DFT-LDA run on In2Ga2P3As (Pmm2), +1% [100] uniaxial strain finished: atomic volume = 22.9 Å³ per atom